DFT results

- an extra Cu atom in borophosphosilicate glass with three B and two P to 14 Si, charge +2, Fermi level at mid-gap, mean over cells' lowest sites: r2SCAN meta-GGA (remark: not checked against measurements; the glass is a bond-switching model) solution energy (against bulk Cu) 3.93 eV, solution energy (against a free Cu atom) 0.03 eV